Calculated properties

Crystal	Space group	System	Method	Remark	Result
TlAsF6	R-3	+3% biaxial strain in the (11-20) plane	DFT-r2SCAN	doubtful: two programs disagree under PBEsol	lowest optical phonon at the zone centre (negative if imaginary) 35.98 cm⁻¹
magnesium strontium oxide (Mg2SrO3)	P-3m1	-	HSE06+BSE	-	refractive index at 589 nm with excitons 1.960
CaZn4S4Se	R3m	-	DFT-r2SCAN	-	density 3.815 g/cm³; mean distance to the nearest neighbour 2.380 Å; lattice constant a 3.936 Å; lattice constant c 49.52 Å; mean distance from the Ca site to its 4 nearest neighbours 2.636 Å
iron gallium sulfide (Fe2Ga2S5)	P-3m1	+2.4% uniaxial strain along [11-20], other dimensions held	rVV10	not the ground state	density of states within about 0.2 eV of the Fermi level 0.744 states/eV per atom; spin polarisation near the Fermi level -58.65 %; largest spin moment on one atom 3.236 μB; energy relative to the unstrained cell 2.638 meV/atom; uniaxial stress, positive in tension 1.981 GPa
strontium silver gallium germanide (SrAgGaGe2)	I-4m2	-	DFT-PBEsol	-	formation energy -0.37 eV per atom
calcium titanium tin oxide (Ca2Ti2SnO8)	C2/m	-	DFT-PBEsol	-	mean electronic relative permittivity 4.402; long-wavelength refractive index (mean over directions) 2.098
Ga3PSb2	I-4m2	-	DFT-r2SCAN	-	lattice constant a 4.179 Å; lattice constant c 17.70 Å; density 5.195 g/cm³; mean distance to the nearest neighbour 2.532 Å; shortest distance from P to its first shell of neighbours 2.449 Å; longest distance from P to its first shell of neighbours 2.449 Å
aluminum gallium selenide (Al3GaSe8)	P1	-	rVV10	-	bulk modulus 23 GPa
Sn2Pb3Se2Te3	R3m	-	SG4	-	formation energy -0.39 eV per atom
Zr2TiCu intermetallic	P4/mmm	+3% biaxial strain in the (100) plane, other dimensions held	DFT-r2SCAN	-	density of states within about 0.2 eV of the Fermi level 0.808 states/eV per atom; mean Fermi velocity 2.684 10⁵ m/s; energy relative to the unstrained cell 25.96 meV/atom; mean in-plane stress, positive in tension 6.863 GPa
mercury tin sulfide (HgSn4S5)	R-3m	on the lattice of PbSn4S5	DFT-HSE06	doubtful	computed band gap 0.34 eV
AlGa2NP2	Imm2	-	DFT-r2SCAN	-	longest distance from P to its first shell of neighbours 2.322 Å
lead cadmium tin sulfide (Pb2CdSnS4)	R-3m	-	PET-OMat-S (machine-learned potential)	-	lowest optical phonon at the zone centre (negative if imaginary) 37.08 cm⁻¹
In2SnSTe2	P3m1	-	SevenNet-0 (machine-learned potential)	-	volume 29.4 Å³ per atom
OSe2W	P4/mmm	-	PET-OMAD-S (machine-learned potential)	-	highest zone-centre vibration of the computed cell 810.4 cm⁻¹
Ti3ReCo2 intermetallic	P4/mmm	-	PET-OMat-S (machine-learned potential)	without LO-TO splitting	highest zone-center phonon 310 cm⁻¹